Simulation summary

According to HSE, an O vacancy with 2 N in place of 2 O beside it near the interface of orthorhombic HfO2(100) on amorphous SiO2 (0.7 Å from interface 1, on the orthorhombic HfO2 side) (remark: one site in one model; involves a charge at which two N have bonded as N2 or its anion; its depth differs with its charge) has a total spin moment in charge state +6 of 0.00 μB.